CdTe₃ (P3̄m1) | r²SCAN+rVV10 | density ρ 6.09 g/cm^3 | formation energy with respect to competing phases 249 meV/atom | cohesive energy 2.22 eV/atom | electronic DOS g(E_F) 0.84 per eV per atom
Cu2InBS4 (I-4) | r²SCAN+rVV10 | density ρ 4.58 g/cm^3 | formation energy with respect to competing phases 26 meV/atom | cohesive energy 4.21 eV/atom
MgNi₂Sn (Fm3̄m) | HSE06 | density ρ 7.58 g/cm^3 | formation energy with respect to competing phases -15 meV/atom
Mn₁₂BP₂₃ (P1) | r2SCAN | density ρ 4.67 g/cm^3 | formation energy with respect to competing phases 113 meV/atom | cohesive energy 3.75 eV/atom | electronic DOS g(E_F) 0.15 per eV per atom
AgHF₂ (silver hydrogen fluoride) (Pa3̄) | r2SCAN | density ρ 4.79 g/cm^3 | formation energy with respect to competing phases 35 meV/atom | cohesive energy 3.13 eV/atom
CsHf₆Si₆Sb₄Te₂ (I4/mmm) | r²SCAN+rVV10 | density ρ 8.61 g/cm^3 | cohesive energy 5.20 eV/atom | electronic DOS g(E_F) 0.269 per eV per atom
LaB₃N₄ (P6̄2c) | r2SCAN | density ρ 5.14 g/cm^3 | formation energy with respect to competing phases 124 meV/atom | cohesive energy 6.54 eV/atom
Rb16W7O29 (P1) | r2SCAN | density ρ 4.55 g/cm^3 | formation energy with respect to competing phases 41 meV/atom | cohesive energy 5.16 eV/atom
Ta₄₁Si₂₃ (P422) | r2SCAN | density ρ 13.12 g/cm^3 | cohesive energy 7.39 eV/atom | electronic DOS g(E_F) 0.33 per eV per atom
Sr₇Cu₁₆SnO₂₄ (Pmm2) | r²SCAN+U | density ρ 5.52 g/cm^3 | formation energy with respect to competing phases 83 meV/atom
Al₃MoO₆ (R3̄) | r²SCAN+U | density ρ 4.88 g/cm^3 | formation energy with respect to competing phases 20 meV/atom
MgTa5N6 (P63/mmc) | r2SCAN | density ρ 13.24 g/cm^3 | formation energy with respect to competing phases 60 meV/atom | cohesive energy 7.17 eV/atom | electronic DOS g(E_F) 0.29 per eV per atom
GaSnSbO6 (P42nm) | r2SCAN | density ρ 6.70 g/cm^3 | formation energy with respect to competing phases -6 meV/atom | cohesive energy 4.68 eV/atom
Nb₃₂Ge₁₅B (Cm) | r2SCAN | density ρ 8.32 g/cm^3 | formation energy with respect to competing phases 20 meV/atom | cohesive energy 6.13 eV/atom | electronic DOS g(E_F) 0.35 per eV per atom
LaLu2O3N (Pnma) | r2SCAN | density ρ 9.23 g/cm^3 | formation energy with respect to competing phases 152 meV/atom | cohesive energy 6.84 eV/atom
BiNb₆O₁₀(AsO₄)₅ (P4̄) | r²SCAN+rVV10 | density ρ 5.16 g/cm^3 | formation energy with respect to competing phases 73 meV/atom | cohesive energy 5.50 eV/atom
CsTi2W9Si22N44 (Pm) | r2SCAN | density ρ 4.96 g/cm^3 | cohesive energy 6.20 eV/atom | electronic DOS g(E_F) 0.074 per eV per atom
Zr₈C₇ (Fm3̄m) | r2SCAN | density ρ 6.47 g/cm^3 | formation energy with respect to competing phases 26 meV/atom | cohesive energy 7.54 eV/atom | electronic DOS g(E_F) 0.10 per eV per atom
CuAu-ordered silver indium diselenide | r²SCAN+rVV10 | density ρ 5.74 g/cm^3 | formation energy with respect to competing phases 12 meV/atom | cohesive energy 3.29 eV/atom [measured: AgInSe2 (I-42d): cohesive energy 3.122 eV per atom (heat of atomization); AgInSe2 (chalcopyrite, I-42d): density 5.81 g/cm³ (X-ray)]
PdIn₂ (Im3̄m) | r2SCAN | density ρ 8.92 g/cm^3 | formation energy with respect to competing phases 60 meV/atom | cohesive energy 3.40 eV/atom | electronic DOS g(E_F) 0.25 per eV per atom
Be₉Sc₂N₈ (P6₃/mmc) | r2SCAN | density ρ 3.18 g/cm^3 | formation energy with respect to competing phases 82 meV/atom | cohesive energy 5.58 eV/atom
6H-Ba₃CdRu₂O₉ | r2SCAN | density ρ 6.62 g/cm^3 | formation energy with respect to competing phases -42 meV/atom | cohesive energy 5.10 eV/atom
Ti₂BiO (Cmmm) | r2SCAN | density ρ 6.69 g/cm^3 | formation energy with respect to competing phases 98 meV/atom | cohesive energy 5.05 eV/atom | electronic DOS g(E_F) 0.34 per eV per atom
TaS2 (P-6c2) | optB88-vdW | density ρ 6.63 g/cm^3 | formation energy with respect to competing phases 13 meV/atom | electronic DOS g(E_F) 0.79 per eV per atom [measured: TaS2 (β, hexagonal): density 7.05 g/cm³]
Cs20RhAs3S16F8 (Amm2) | HSEsol | density ρ 3.59 g/cm^3 | formation energy with respect to competing phases 86 meV/atom
RbNaTl₂V₂O₇ (P3) | r2SCAN | density ρ 5.45 g/cm^3 | formation energy with respect to competing phases 9 meV/atom | cohesive energy 4.85 eV/atom
matlockite (lead fluorochloride) | r²SCAN+rVV10 | density ρ 7.24 g/cm^3 | formation energy with respect to competing phases -47 meV/atom | cohesive energy 3.86 eV/atom [measured: density 7.12 g/cm³ (matlockite, measured specific gravity)]
LiVW₃S₈ (P6₃/mmc) | r2SCAN | density ρ 6.11 g/cm^3 | formation energy with respect to competing phases 16 meV/atom | cohesive energy 5.17 eV/atom
Ta4Re4C (P4/mmm) | r2SCAN | density ρ 18.07 g/cm^3 | formation energy with respect to competing phases 109 meV/atom | cohesive energy 8.13 eV/atom | electronic DOS g(E_F) 0.36 per eV per atom
RaMg₂Sb₂ (P3̄m1) | r2SCAN | density ρ 5.08 g/cm^3 | formation energy with respect to competing phases -108 meV/atom | cohesive energy 2.91 eV/atom
ordered Hf₀.₅Ti₀.₅O₂ (I4₁/amd) | r2SCAN | density ρ 6.62 g/cm^3 | formation energy with respect to competing phases 108 meV/atom | cohesive energy 7.19 eV/atom [measured: Hf0.5Ti0.5O2 (Pbcn): density 7.21 g/cm³]
Rb2Fe2SnSi5O16 (P1) | r²SCAN+U | density ρ 3.22 g/cm^3 | formation energy with respect to competing phases 75 meV/atom